Task: estimate the r²SCAN+rVV10 result for ordered AcMg0.5Zn1.5Ge2 (P-4m2).
Answer: shear modulus G 34.4 GPa and Young's modulus 89.1 GPa

Task: estimate the r²SCAN+rVV10 result for LiO4RbTe (P21/m).
Answer: shear modulus G 27 GPa and Young's modulus 70 GPa